r2SCAN meta-GGA run on 8H-SiC [P63mc], (21-30) surface finished: surface energy = 3.40 J/m2; vs experiment: SiC (hexagonal, P63mc): mean surface energy 3 J/m²
r2SCAN meta-GGA run on α-Al4SiC4 finished: density = 3.03 g/cm³, energy above competing phases = 51 meV/atom, cohesive energy = 5.69 eV/atom; vs experiment: density 3.03 g/cm³ (hexagonal)
DFT-LDA run on W5Si3 [I4/mcm], (110) surface finished: surface energy = 2.60 J/m2
r2SCAN+rVV10 run on La8Ge3Te4S [#166], neutral Te vacancy defect (Vac_{Te}) finished: change of the net moment by a vacancy = 0.00 μB
a hydrogen-like model (on r2SCAN's band mass) run on Cd2OSe [#122], H at an interstitial site (H_{i}) (remark: a hydrogen-like estimate) finished: defect's donor level by HSE06, below the conduction-band bottom = 0.01 eV, defect's deepest level by HSE06, from the nearer band edge = 0.01 eV
a fit to the RPA's screening (on r2SCAN's bands) run on TiSnO4 [P-421m] finished: inverse range of the screening = 1.43 Å⁻¹
HSE06 hybrid DFT run on HgZn7In8P8S8 [#1] finished: formation energy = -0.56 eV/atom
r2SCAN meta-GGA run on Li2HgHfF8 [#82] finished: bulk modulus = 85 GPa
r2SCAN meta-GGA run on Ba2InO3F [#129] finished: elongation of the equilibrium shape = 1, flatness of the equilibrium shape = 2.02, share of the equilibrium shape on its main form of face = 47 %, mean surface energy of the equilibrium shape = 0.58 J/m², formation energy of a 5 nm particle = -2.722 eV per atom, sphericity of the equilibrium shape = 0.83
r2SCAN+U run on CaMnF5 [#15] finished: bulk modulus = 74 GPa
band alignment (HSE06, as a correction to r2SCAN) run on (100)-oriented BaTa2O6 surface [#55], against: InP finished: barrier for electrons from InP by HSE06 = 1.60 eV, barrier for holes from InP by HSE06 = 1.51 eV, limiting barrier from InP by HSE06 at the most stable face = 1.51 eV
r2SCAN meta-GGA run on (10-2)-oriented Ba2ZnGa surface [#11] finished: surface energy = 0.45 J/m2
PBE0 run on Mg8Sc15AlO32 [#166] finished: calculated band gap = 6.57 eV
r2SCAN+rVV10 run on HfTi3N4 [#65] finished: formation energy = -1.99 eV/atom
r2SCAN, with the LDA for the positron run on Mn2Ni [#71], vacancy: Ni finished: positron lifetime in the perfect crystal = 113 ps
r2SCAN meta-GGA run on Ca8N [#225] finished: volume = 35.7 Å³/atom
HSE06 hybrid DFT run on LiBa16Cu31O32 [#12] finished: formation energy = -1.44 eV/atom
r2SCAN meta-GGA run on ScO [Pmmn], interstitial He finished: binding energy of one added He atom = -1.10 eV, volume that one added He atom takes up = 2.7 Å³, change of the cell's net moment with one He atom added = 0.00 μB
r2SCAN meta-GGA run on YNi4In6 [I-42m] finished: volume = 19.0 Å³/atom
r2SCAN meta-GGA run on Ta4Nb5W2 [#2] finished: shear modulus = 51 GPa, Young's modulus = 141 GPa
r2SCAN+D4 run on (100)-oriented Sb2OSe2 surface [#12] finished: surface energy = 0.19 J/m2
r2SCAN meta-GGA run on (021)-oriented Ti12Sn3SiO32 surface [#5] finished: surface energy = 1.23 J/m2
HSE06 hybrid DFT run on Sr4FePtO8 [#65] finished: calculated band gap = 0.91 eV
r2SCAN+rVV10 run on GeAsSe [P2221] finished: net magnetic moment = 0.00 μB/atom